Simulation summary

## W4Se7S (Cm)
PBE+D3(BJ) results
remark: doubtful
me*: 0.46 mₑ

## In2AgNaS4 (No. 12)
MS2 results
me*: 0.18 mₑ

## ordered Sc0.75In0.25N (No. 65)
WC results
me*: 0.28 mₑ

## ZnMgSSe (No. 156), (0001) in-plane biaxial strain of +2.4%, no out-of-plane cell relaxation
GLLB-SC results
me*: 0.18 mₑ

## GeSi2N4 (Pm), -3% uniaxial strain along [001]
GFN1-xTB (tight binding) results
remark: doubtful
me*: 0.89 mₑ

## Hf2CaO5 (No. 63)
PBE results
me*: 1.91 mₑ

## Li2MgGeO4 (C2/m)
PBEsol+D3(BJ) results
me*: 0.43 mₑ

## TiSiO4 (P63)
PBE results
me*: 2.82 mₑ